Simulation summary

* trigonal MnHfSb2(10-10) slab (space group P-3m1, no. 164), t_film = 6.9 Å: BLYP (remark: doubtful: it includes the strain energy of another functional's geometry) surface energy per unit area 0.48 J/m²
* Hf2Ta2NbC5 (space group I4/mmm), neutral Nb vacancy, 50-atom cell: PBEsol electronic density of states near the Fermi level (within about 0.4 eV) 0.238 states/eV per atom